Simulation summary

transition-state theory on r²SCAN+rVV10 predicts that a single Zn adatom at a close-packed step of Al(100) (remark: this method missed its lab check on barriers) has a single-path hop rate of a step-attached adatom along the step foot at 25 °C of 460000 s⁻¹, a single-path hop rate of a step-attached adatom along the step foot at 100 °C of 1.2e+07 s⁻¹, a single-path hop rate of a step-attached adatom along the step foot at 250 °C of 4.7e+08 s⁻¹ and a single-path hop rate of a step-attached adatom along the step foot at 400 °C of 3.7e+09 s⁻¹.